DFT results

According to PBE+U, Cs3CoFeO5 (space group Pm) has a ΔHf of -1.52 eV/atom.
At the r²SCAN level, ordered Fe3Ga0.5Al0.5 (space group P4/mmm) shows a ΔHf of -0.15 eV/atom.
At the r2SCAN+U level, NiMgF5 (space group P-1) shows a ΔHf of -2.65 eV/atom.
According to r²SCAN, Ga2CuPN4 (space group I-4) has a ΔHf of -0.43 eV/atom.
According to r²SCAN, AuTb3O6 (space group P-1) has a ΔHf of -3.01 eV/atom.
At the r²SCAN level, GdTlCs2O4 (space group R-3m) shows a ΔHf of -1.93 eV/atom.
At the r²SCAN level, AlIr2Lu6 (space group Immm) shows a ΔHf of -0.66 eV/atom.
At the r²SCAN level, Ni2W3N (space group P4132) shows a ΔHf of -0.19 eV/atom.
According to r²SCAN, chalcopyrite GaLiSe2 has a ΔHf of -1.06 eV/atom.
According to r²SCAN, Ru2LaSi2N (space group I4/mmm) has a ΔHf of -1.03 eV/atom.
At the r²SCAN level, Be2AlCN (space group Pnma) shows a ΔHf of -0.69 eV/atom.
According to r²SCAN, Fe2V (space group I4/mmm) has a ΔHf of -0.13 eV/atom.
At the r²SCAN level, NaCaBi (space group F-43m) shows a ΔHf of -0.83 eV/atom.
According to r²SCAN, Hf2Ba3O7 (space group I4/mmm) has a ΔHf of -3.54 eV/atom.
According to r²SCAN, Ge2ON2 (space group Cmc21) has a ΔHf of -0.66 eV/atom.
According to r2SCAN+rVV10, La2CBr2 (space group P-3m1) has a ΔHf of -1.39 eV/atom.
At the PBE level, Ni3FeTmB4 (space group Pmm2) shows a ΔHf of -0.47 eV/atom.
According to r²SCAN, AgPtO3 (space group Cc) has a ΔHf of -0.24 eV/atom.
At the r²SCAN level, Mo6HgS8 (space group P-1) shows a ΔHf of -0.68 eV/atom.
According to PBE, zircon ThGeO4 has a ΔHf of -2.77 eV/atom.
At the PBE level, MoBaO2F (space group P4/mmm) shows a ΔHf of -2.24 eV/atom.
Experiment gives MgOHCl (phase not stated) a formation enthalpy of -191.3 kcal/mol (298 K). According to rev-vdW-DF2, MgOHCl (space group P21/m) has a ΔHf of -1.96 eV/atom.
At the r²SCAN level, ZrNa2SiO5 (space group P4/nmm) shows a ΔHf of -2.94 eV/atom.
At the r²SCAN level, Mn4Ca3O8 (space group C2) shows a ΔHf of -2.43 eV/atom.
At the r2SCAN+D4 level, Al2Bi3Te3Br6Cl3 (space group Cm) (spin polarization neglected) shows a ΔHf of -0.98 eV/atom.
According to r²SCAN, NaSbSe2 (space group P21/c) has a ΔHf of -0.76 eV/atom.
According to HSE06, SrAg2SiSe4 (space group I-42m) has a ΔHf of -0.87 eV/atom.
According to vdW-DF-cx, ThK2I6 (space group P-31m) has a ΔHf of -1.33 eV/atom.
According to r²SCAN, PdHgK2F6 (space group R-3) has a ΔHf of -2.13 eV/atom.
According to r2SCAN+rVV10, Li5CaEuBi3 (space group I4mm) has a ΔHf of -0.81 eV/atom.
According to r2SCAN+rVV10, Cd3AsI3 (space group Amm2) has a ΔHf of -0.49 eV/atom.
At the r2SCAN+U level, VInF6 (space group Imma) shows a ΔHf of -2.98 eV/atom.